{"compound": "Fe2C", "space_group": "I4/mcm", "system": "at 8 GPa", "method": "LDA", "net magnetic moment [μB/atom]": 0.93, "measured": "Fe2C (ε) at ambient pressure: saturation moment per atom 1.15 μB"}
{"compound": "ordered InP0.8Sb0.2", "space_group": "No. 119", "method": "GGA-PBEsol", "volume [Å³/atom]": 27.1}